Calculated properties

LDA gives TaWO5 (Pmma) (remark: doubtful: it includes the strain energy of another functional's geometry) a formation energy per atom of -2.7 eV/atom. r²SCAN gives GaSe (Fm-3m) a computed bandgap of 0.0 eV. Experiment gives GaSe (layered) a band gap of 2.05 eV. PET-OMat-S (machine-learned potential) predicts that Ba2CuTe3 (P-6) has a C11 of 34.57 GPa, a C12 of 35.92 GPa, a C13 of -1.97 GPa, a C33 of 47.15 GPa and a C44 of -1.86 GPa. HSE06@PBE gives orthorhombic Cd3F2Br2Cl2 (Fmmm) (+0.5% uniaxial strain along [001]) a computed E_g (direct) of 3.336 eV.